In₄Al₃P₂As₅ in No. 8, substitutional silicon impurity at the arsenic site (site 1 of 5), 1 of 15 replaced by GGA-PBEsol -> ΔE_sub 1.75 eV
LaRhNiSi2 in I-4m2 by r²SCAN -> V/N 17.0 Å³/atom
Fe₄Zn₃ (101) in No. 139, film 8.6 angstroms in thickness by HSE (remark: doubtful: it includes the strain energy of another functional's geometry) -> specific surface energy 1.54 J m⁻²
Cs4Au2AsP in Amm2 by r²SCAN -> directionally averaged hole effective mass (harmonic mean) 0.896 mₑ, GH 6.08 GPa, Hill Young's modulus EH 16.45 GPa, formation energy referenced to the Cmcm phases of Cs₂AuAs and Cs₂AuP -0.299 meV per atom, VRH Poisson's ratio 0.352, longitudinal wave velocity of the polycrystalline aggregate 2.123 km s⁻¹
Zr2Ti2CrN5 in I4/mmm, neutral Zr vacancy, 50-atom cell by r²SCAN+rVV10 -> DOS within ~0.4 eV of EF 0.316 states/eV per atom, spin polarization around the Fermi energy 4.85 %, total spin magnetic moment of the cell 14.7 Bohr magnetons, highest spin magnetic moment among all atomic sites 2.689 Bohr magnetons
InSb₃Se₄Te₂, atomically thin sheet by r²SCAN (remark: doubtful) -> electron affinity 4.91 eV
In3Ga3AsSb5 in P3m1, neutral In-on-Ga antisite (site 3 of 3), 36-atom cell, from the pure elements by r²SCAN -> defect formation energy -0.37 eV
Y2Ir3Ga in P63/mmc, (10-10) surface, 14.2 Å film by GAM -> electron work function 3.37 eV
orthorhombic SiS₂, substitutional tungsten impurity at the silicon site, 1 of 16 replaced by r²SCAN+rVV10 -> ΔE_sub 2.81 eV
Ca₂MgPt₄Ge₃ in No. 21, neutral platinum vacancy (site 2 of 3), 30 atoms/cell by HSE -> DOS within ~0.4 eV of EF 0.369 states/eV per atom
Mg₂Ga in No. 194 by HSE12 -> DOS within ~0.2 eV of EF 0.321 states/eV per atom
SO₃ in No. 14, substitutional silicon impurity at the sulfur site, 1 of 8 replaced by DD-PBE0 (remark: doubtful) -> calculated widest band gap in the vicinity of the Fermi level 6.249 eV
LiCaAs, slab cut parallel to the (001) plane, about 8 Å thick, with barium in place of the outermost calcium by GGA-PBEsol -> mean nearest-neighbour distance 2.682 Å, nearest-neighbour distance from a substitution site to the rest of the slab 3.009 Å
Ti₂WMoS₈ in No. 25 by r²SCAN-L -> DOS within ~0.4 eV of EF 0.537 states/eV per atom
K₂PbZrSe₄ in No. 10, substitutional rubidium impurity at the potassium site (site 1 of 2), 1 of 8 replaced by GGA-PBEsol -> ΔE_sub -0.01 eV
beta-B₂O₃ (010), film 9.2 angstroms in thickness by LDA -> electron affinity 1.94 eV
SrRh₂Zn, slab cut parallel to the (112̄0) plane, film thickness ~11 Å, plane indexed on the ordered lattice, Ir replacing the outermost Rh atoms by HSE -> calculated band gap Eg 0.00 eV
L12-ordered CoPt₃, substitutional rhodium impurity at the cobalt site, 1 of 8 replaced by SevenNet-l3i5 (machine-learned potential) -> ΔE_sub 0.23 eV
HfZr₃O₈ in No. 21, neutral oxygen vacancy (site 3 of 3), 36 atoms/cell by AK13 -> calculated widest band gap in the vicinity of the Fermi level 3.005 eV, calculated electronic gap between occupied and empty levels 1.617 eV
FeCo₃Ga₂ (110) in No. 123, film 8.0 angstroms in thickness by HSE12s -> calculated band gap Eg 0.00 eV
LaY3Te4 in Cmmm, neutral N interstitial, 48-atom cell by rev-vdW-DF2 -> DOS within ~0.4 eV of EF 0.568 states/eV per atom
TlAu₃O₆ in No. 12, substitutional lead impurity at the gold site (site 2 of 2), 1 of 9 replaced by BLYP (remark: doubtful: it includes the strain energy of another functional's geometry) -> ΔE_sub -1.01 eV
LaCoIrGe₂ (100) in No. 119, film 8.2 angstroms in thickness by GAM -> electron work function 3.81 eV
Ta₂Mo₅ (0001) in No. 166, film 19.3 angstroms in thickness by r²SCAN -> DOS within ~0.2 eV of EF 0.570 states/eV per atom